| Formula | System | Method | Remark | Formation enthalpy change ΔHf of the defect (q = +4, EF = E_VBM) at -1.5% hydrostatic volumetric strain [meV] | Formation enthalpy change ΔHf of the defect (q = +4, EF = E_VBM) at +1.5% hydrostatic volumetric strain [meV] | E_form(ε_biax = -2%) − E_form(ε_biax = 0), (001) plane, q = +4, EF = EV [meV] | E_form(ε_biax = +2%) − E_form(ε_biax = 0), (001) plane, q = +4, EF = EV [meV] | ΔE_form (-1% strain, uniaxial stress ∥ [100], q = +4, EF at VBM, most stable orientation) [meV] | ΔE_form (+1% strain, uniaxial stress ∥ [100], q = +4, EF at VBM, most stable orientation) [meV] |
|---|---|---|---|---|---|---|---|---|---|
| rutile germanium(IV) oxide | Al_Ge–N_O, ground-state configuration in each charge state | HSE06 hybrid DFT | depends on the cell's size; not checked against measurements | 352 | -371 | 655 | -893 | -6 | -216 |